Computed values

rhombohedral AgPd2B (space group R3m) by DFT-PBEsol -> mean atomic volume 13.6 Å^3/atom